Computed values

formula	system	method	remark	result
InGaZnO<sub>4</sub> in the amorphous state	O atom (bonded to 2 In, 1 Ga and 1 Zn; 3.70 Å from the defect) at interstitial H (charge -1; as H on metal; nearest metals Ga at 1.6 Å, Zn at 2.0 Å, Ga at 2.8 Å, In at 3.0 Å and Ga at 3.3 Å)	r2SCAN	such values missed their lab check; a learned potential made the glass; usually not the lowest form at this charge; includes a lasting rearrangement of the glass	quadrupole coupling C_Q of ¹⁷O 2.29 MHz; field-gradient asymmetry η 0.77
hydroxyl-terminated wurtzite-type ZnO(10-10) with 3.0 terminal and 3.0 bridged OH per nm² plus 3.0 coadsorbed H<sub>2</sub>O per nm²	band of the Zn-O stretch of OH bonded to Zn (mixed with the torsion of OH bonded to Zn; 4 modes per cell), computational cell 1.3 nm² in area	rev-vdW-DF2	such values missed their lab check in r2SCAN+rVV10	harmonic wavenumber (intensity-weighted mean) 463 cm-1